Simulation summary

Formula; Symmetry; Case; Theory; Remark; Result
Na3WN3; Cc; +1.5% biaxial strain in the (010) plane; DFT-PBE; -; "first-shell Na bond distance (max.) 2.946 Å; (010) out-of-plane strain -1.438 %"
ZnNa2Br4; Pnma, #62; -2.25% isotropic strain within the (001) plane; DFT-r2SCAN; -; "first-shell Na bond distance (max.) 2.981 Å; (001) out-of-plane strain 1.611 %"
In2Na2GeS6; Cc, #9; +0.75% [100] uniaxial strain; DFT-PBE; -; "first-shell Na bond distance (max.) 3.106 Å; mean transverse normal strain -0.305 %"
Na2O; Pnma, #62; +2% [100] uniaxial strain; DFT-PBE; -; "first-shell Na bond distance (max.) 2.535 Å; mean transverse normal strain -0.491 %"
CrNaSe2; C2/m, #12; at 3 GPa; DFT-PBE; not the ground state; "first-shell Na bond distance (max.) 2.914 Å; volume change -5.504 %"
MnNaO2; P-1, #2; -2.4% isotropic strain within the (001) plane; DFT-PBEsol; -; "first-shell Na bond distance (max.) 2.380 Å; (001) out-of-plane strain 1.340 %"
NaNiO2; P21/c; +2% biaxial strain in the (001) plane; DFT-PBEsol; -; "first-shell Na bond distance (max.) 2.468 Å; (001) out-of-plane strain -1.514 %"
Na2HPO4; P21, #4; -1% [010] uniaxial strain; DFT-r2SCAN; -; first-shell Na bond distance (max.) 2.781 Å